Relaxed structures from a DFT study of CH3C(CH2)NCH2 adsorbed on Ni/Si-terminated NiSi(010) (axes b < a < c)

They can include metastable forms and reference structures, such as a clean host or a free molecule. Learned potentials proposed many of the starting structures, and made any amorphous part.

A slab (C4H7NNi40Si40), relaxed in rev-vdW-DF2 with the first 32 atoms held:
92
Lattice="11.2008 0 0 -5.6004 10.3126 0 0 0 25" pbc="T T F"
Ni 1.742 0.04 6
Ni 7.342 0.04 6
Si -0.473 0.931 6
Si 5.128 0.931 6
Ni 1.058 2.618 6
Ni 6.659 2.618 6
Si 3.273 3.509 6
Si 8.873 3.509 6
Ni 1.742 5.196 6
Ni 7.343 5.196 6
Si -0.473 6.087 6
Si 5.128 6.087 6
Ni 1.058 7.774 6
Ni 6.659 7.774 6
Si -2.328 8.666 6
Si 3.273 8.666 6
Si 2.328 1.647 7.682
Si 7.928 1.647 7.682
Ni -1.058 2.538 7.682
Ni 4.542 2.538 7.682
Si 0.473 4.225 7.682
Si 6.073 4.225 7.682
Ni -1.742 5.117 7.682
Ni 3.858 5.117 7.682
Si -3.273 6.803 7.682
Si 2.328 6.803 7.682
Ni -1.058 7.695 7.682
Ni 4.542 7.695 7.682
Si 0.473 9.382 7.682
Si 6.073 9.382 7.682
Ni -1.742 10.273 7.682
Ni 3.858 10.273 7.682
Si 5.176 0.953 9.298
Ni 1.036 2.631 9.35
Ni 6.675 2.645 9.341
Si 3.266 3.546 9.335
Si -0.449 6.072 9.342
Si -2.363 8.666 9.323
Ni 1.714 0.058 9.372
Ni 7.367 0.051 9.358
Si -0.498 0.954 9.364
Si 8.894 3.492 9.381
Ni 1.745 5.207 9.364
Ni 7.345 5.192 9.379
Si 5.119 6.092 9.37
Ni 1.083 7.774 9.392
Ni 6.64 7.784 9.371
Si 3.28 8.664 9.365
Ni 4.536 2.555 10.949
Ni -1.733 10.302 10.889
Si 2.369 1.696 10.98
Si 0.442 4.174 11.035
Si 6.052 4.229 11.044
Ni -1.721 5.081 11.03
Si -3.187 6.798 10.982
Ni -1.043 7.678 10.957
Si 0.402 9.412 10.976
Si 6.01 9.405 11.039
Si 7.912 1.656 11.055
Ni 3.901 5.118 11.094
Si 2.361 6.773 11.084
Ni 4.518 7.699 11.079
Ni 3.855 10.293 11.06
Ni -1.108 2.502 11.158
Ni 1.835 0.075 12.443
Ni 7.192 0.109 12.528
Ni 1.72 5.164 12.548
Ni 7.337 5.279 12.522
Ni 1.015 7.838 12.512
Ni 6.802 7.862 12.464
Ni 1.096 2.609 12.567
Ni 6.59 2.647 12.576
Si -0.379 6.055 12.639
Si -2.264 8.701 12.645
Si 3.119 8.755 12.635
Si 5.051 0.925 12.666
Si 3.223 3.443 12.669
Si 8.721 3.51 12.715
Si 5.241 6.199 12.719
Si -0.333 0.843 12.759
N 4.157 8.969 14.189
H 3.289 6.482 14.257
C 10.082 0.073 14.395
C 4.368 6.596 14.468
H 9.141 0.62 14.589
C 4.72 7.972 14.842
H 10.756 0.212 15.25
H 4.687 5.861 15.217
H -4.634 8.861 15.515
C 5.759 8.216 15.894
H 6.198 7.267 16.222
H 5.313 8.716 16.77

A slab (C4H7NNi40Si40), relaxed in rev-vdW-DF2 with the first 32 atoms held:
92
Lattice="11.2008 0 0 -5.6004 10.3126 0 0 0 25" pbc="T T F"
Ni 1.742 0.04 6
Ni 7.342 0.04 6
Si -0.473 0.931 6
Si 5.128 0.931 6
Ni 1.058 2.618 6
Ni 6.659 2.618 6
Si 3.273 3.509 6
Si 8.873 3.509 6
Ni 1.742 5.196 6
Ni 7.343 5.196 6
Si -0.473 6.087 6
Si 5.128 6.087 6
Ni 1.058 7.774 6
Ni 6.659 7.774 6
Si -2.328 8.666 6
Si 3.273 8.666 6
Si 2.328 1.647 7.682
Si 7.928 1.647 7.682
Ni -1.058 2.538 7.682
Ni 4.542 2.538 7.682
Si 0.473 4.225 7.682
Si 6.073 4.225 7.682
Ni -1.742 5.117 7.682
Ni 3.858 5.117 7.682
Si -3.273 6.803 7.682
Si 2.328 6.803 7.682
Ni -1.058 7.695 7.682
Ni 4.542 7.695 7.682
Si 0.473 9.382 7.682
Si 6.073 9.382 7.682
Ni -1.742 10.273 7.682
Ni 3.858 10.273 7.682
Si -0.449 0.916 9.342
Si 8.838 3.509 9.323
Si -0.424 6.11 9.298
Ni 1.075 7.801 9.341
Ni 6.637 7.787 9.35
Si -2.335 8.703 9.336
Ni 7.345 0.036 9.379
Ni 1.745 0.05 9.364
Si 5.119 0.935 9.37
Ni 1.083 2.618 9.392
Ni 6.64 2.628 9.371
Si 3.281 3.508 9.365
Ni 1.767 5.207 9.358
Ni 7.314 5.214 9.372
Si 5.102 6.11 9.364
Si 3.293 8.649 9.381
Ni -1.732 5.145 10.888
Ni -1.064 7.711 10.949
Si 8.014 1.641 10.982
Ni -1.043 2.522 10.957
Si 6.011 4.248 11.039
Si 0.402 4.256 10.976
Si -3.231 6.852 10.979
Si 6.042 9.33 11.034
Si 0.452 9.386 11.045
Ni 3.879 10.238 11.03
Si 2.361 1.616 11.084
Ni 4.518 2.543 11.079
Ni 3.855 5.137 11.061
Si 2.311 6.813 11.055
Ni -1.699 10.274 11.094
Ni 4.492 7.658 11.159
Ni 7.435 5.232 12.443
Ni 1.72 0.007 12.547
Ni 7.337 0.123 12.523
Ni 1.015 2.681 12.512
Ni 6.802 2.705 12.466
Ni 1.592 5.266 12.528
Si -0.378 0.899 12.639
Si 8.936 3.545 12.645
Si 3.12 3.599 12.635
Ni 0.989 7.803 12.576
Ni 6.696 7.765 12.567
Si 5.24 1.043 12.721
Si -0.549 6.081 12.666
Si -2.377 8.599 12.669
Si 3.12 8.667 12.715
Si 5.268 5.998 12.759
N 4.158 3.812 14.189
H 3.285 1.326 14.252
C 4.484 5.229 14.397
C 4.363 1.438 14.468
H 3.544 5.775 14.594
C 4.716 2.814 14.845
H 4.68 0.702 15.216
H 5.159 5.365 15.251
H 6.554 3.708 15.536
C 5.748 3.054 15.905
H 6.191 2.104 16.224
H 5.294 3.542 16.784

A slab (C4H7NNi40Si40), relaxed in rev-vdW-DF2 with the first 32 atoms held:
92
Lattice="11.2008 0 0 -5.6004 10.3126 0 0 0 25" pbc="T T F"
Ni 1.742 0.04 6
Ni 7.342 0.04 6
Si -0.473 0.931 6
Si 5.128 0.931 6
Ni 1.058 2.618 6
Ni 6.659 2.618 6
Si 3.273 3.509 6
Si 8.873 3.509 6
Ni 1.742 5.196 6
Ni 7.343 5.196 6
Si -0.473 6.087 6
Si 5.128 6.087 6
Ni 1.058 7.774 6
Ni 6.659 7.774 6
Si -2.328 8.666 6
Si 3.273 8.666 6
Si 2.328 1.647 7.682
Si 7.928 1.647 7.682
Ni -1.058 2.538 7.682
Ni 4.542 2.538 7.682
Si 0.473 4.225 7.682
Si 6.073 4.225 7.682
Ni -1.742 5.117 7.682
Ni 3.858 5.117 7.682
Si -3.273 6.803 7.682
Si 2.328 6.803 7.682
Ni -1.058 7.695 7.682
Ni 4.542 7.695 7.682
Si 0.473 9.382 7.682
Si 6.073 9.382 7.682
Ni -1.742 10.273 7.682
Ni 3.858 10.273 7.682
Si 5.152 0.916 9.339
Si 3.227 3.51 9.314
Si 5.179 6.114 9.294
Ni 6.68 7.797 9.349
Si 3.267 8.703 9.338
Ni 1.745 0.032 9.378
Ni 7.346 0.052 9.369
Si -0.471 0.926 9.361
Ni 1.039 2.629 9.361
Ni 6.684 2.621 9.39
Si 8.879 3.519 9.357
Ni 1.707 5.216 9.376
Ni 7.371 5.21 9.363
Si -0.51 6.103 9.38
Ni 1.032 7.785 9.35
Si -2.309 8.641 9.381
Ni 4.542 2.522 10.934
Ni 3.865 5.148 10.873
Si 2.404 1.642 10.979
Ni -1.073 2.541 11.032
Si 5.996 4.26 10.97
Si 2.374 6.857 10.974
Ni 4.539 7.711 10.955
Si 0.432 9.332 11.027
Ni -1.737 10.236 11.022
Si 7.966 1.626 11.084
Si 0.423 4.239 11.053
Ni -1.733 5.118 11.113
Si -3.29 6.792 11.074
Si 6.059 9.382 11.051
Ni 3.911 10.286 11.09
Ni -1.11 7.656 11.163
Ni 1.845 5.243 12.446
Ni 7.318 0.014 12.532
Ni 1.725 0.132 12.54
Ni 1.227 2.708 12.484
Ni 6.566 2.668 12.487
Si 5.201 0.881 12.636
Si 8.675 3.534 12.634
Si 3.366 3.563 12.644
Ni 7.191 5.237 12.553
Ni 1.116 7.786 12.557
Ni 6.582 7.789 12.583
Si -0.372 1.071 12.728
Si 5.049 6.053 12.669
Si 3.239 8.621 12.666
Si -2.494 8.672 12.708
Si -0.315 6.031 12.765
N -1.531 3.136 14.176
H 8.921 1.202 14.442
C 9.902 1.695 14.363
H -2.167 5.736 14.429
C -1.092 5.5 14.512
C -0.837 4.075 14.791
H -0.724 1.489 15.274
H -0.625 6.133 15.279
H 0.914 2.932 15.35
C 0.259 3.721 15.75
H 0.873 4.604 15.964
H -0.168 3.358 16.701
